First-principles data

formula & space group & case & functional & remark & result \\
\hline
S1 Sb2 Se1 Te1 & R3m, no. 160 & two-dimensional crystal, 1 ML & HSE06@PBE & - & theoretical smallest direct gap 1.592 eV \\
TiNbSi4 & Amm2 & (010) surface, 7.0 Å film & DFT (PBEsol) & - & surface energy 2.06 J/m2 \\
As1 Ga2 N1 & P3m1, no. 156 & (11-20) slab, 7.1 Å thick & DFT (PBE) & - & ionization energy 4.87 eV \\
C2 Hf1 Ta1 & P4/mmm, no. 123 & F$_{C}$ (next to 2 Hf and 4 Ta), 1 out of 16 & DFT (PBEsol) & doubtful & substitution energy -1.77 eV \\
Bi1 Cu1 O3 & R-3c, no. 167 & - & DFT (PBE) & - & volume 13.7 Å³/atom \\
In1 N3 Sc2 & I4/mmm, no. 139 & (110) slab, 6.8 Å thick & DFT (PBEsol) & - & electron affinity 2.83 eV \\
Co1 Ni3 Sn2 V2 & Pn-3m, no. 224 & - & WC & doubtful: it includes the strain energy of another functional's geometry & energy of mixing from VCo2Sn and VNi2Sn in the Fm-3m structure 16.43 meV/atom \\
Al1 N5 Sc3 Y1 & Cm, no. 8 & - & PET-OMat-S (machine-learned potential) & - & volume 11.7 Å³/atom \\